- La3Rh2Pd2Ge4 in Immm: DFT (r2SCAN) average Bader volume of La 21.8 Å3, average Bader volume of Rh 23.7 Å3, average Bader volume of Pd 19.4 Å3, average Bader volume of Ge 19.8 Å3